Calculated properties

| compound | space group | case | theory | remark | result |
|---|---|---|---|---|---|
| β-Si3N4(0001) with 6.0 NH2 and 6.0 NH per nm² | - | band of the symmetric N-H stretch of weakly hydrogen-bonded NH2 bonded to Si (one mode per cell) at the reacting site after the step N-H* + HfCp(NMe2)3 → N-Hf(C5H5)(NMe2)2* + HNMe2, 1.5 nm² cell | r²SCAN+rVV10 | such values missed their lab check in r2SCAN+rVV10; the product may have lower forms | wave number (harmonic) 3491 cm⁻¹; harmonic vibrational frequency upon H-to-D isotopic substitution 2524 cm⁻¹ |
| otherwise hydrogen-terminated Si(110) surface | - | band of the antisymmetric stretch of H bonded to two Si (one mode per cell) at the reacting site after the step SiH2Cl* → SiH* + HCl(g) (at two bonded surface atoms (Si-SiH2Cl and Si-H)), cell covering 1.3 square nanometres | rev-vdW-DF2 | the product may have lower forms | wave number (harmonic) 1525 cm⁻¹ |
| 4H-SiC | P63mc | C on Si's site next to interstitial C, 4H polytype, charge +1, Cs symmetry, local vibrational mode: the 6th highest of 7, mostly of atoms other than the defect's C and C, in a phonon gap | r2SCAN meta-GGA | its lab check passed, but had no case like this | wave number within the harmonic approximation 712 cm⁻¹ |
| (101)-oriented alpha-cristobalite SiO2 with 4.9 Q3 Si-OH surface sites per nm² | - | band of the Si-O stretch of OH bonded to Si (mixed with the motion of the slab's own bonds; one mode per cell) at the reacting site before the step O-SiH2I* + H2O → O-SiH2(OH)* + HI (earlier: SiH2I2 binds at O-H and loses I as HI), cell covering 1.6 square nanometres | rev-vdW-DF2 | such values missed their lab check in r2SCAN+rVV10 | wave number (harmonic) 912 cm⁻¹ |